First-principles data

Ru5Al in P-6m2 | r2SCAN | ρph(300 K) in the ab plane 9.948 uOhm cm | phonon-limited resistivity along the c axis at 300 K 38.70 uOhm cm | electron-phonon coupling constant λ 0.384 | mean free path of electrons at 300 K 6.635 nm
MnHgSe2 in R-3m | PBEsol | total magnetic moment per atom 0.66 μB per atom
PbZn3Se2Te2 in Amm2 | PET-OMAD-S (machine-learned potential) | E_form -0.41 eV atom⁻¹
Rb2Cd2SSe2 in C2/m | PBEsol | compression modulus 23 GPa
AgGaSTe in I2_12_12_1 | PBEsol | frequency of the highest optical mode at Γ in the computed cell 313.5 1/cm
LaPtP in P-6m2 | PET-OMAD-S (machine-learned potential) | elastic stiffness c44 52.10 GPa | νH 0.309 | longitudinal wave speed cL in a polycrystal 4.480 km/s | vt (polycrystal) 2.354 km/s | θD from the mean sound velocity 286.1 K
Mg3VO4 in P2/c, -3.6% biaxial strain in the (100) plane, other dimensions held | HSE06 | lowest Γ-point phonon frequency excluding acoustic modes (imaginary reported as negative) 227.5 1/cm
ordered Mg0.6Zn0.4Se in R-3m | MACE-MPA-0 (machine-learned potential) | V/N 20.2 Å^3/atom